First-principles data

[r2SCAN+U] Eu2MnB2O6 [No. 12]: E_VBM − E_VBM(opposite spin) = 2.48 eV, energy separation between the spin-up and spin-down conduction band minima = 0.62 eV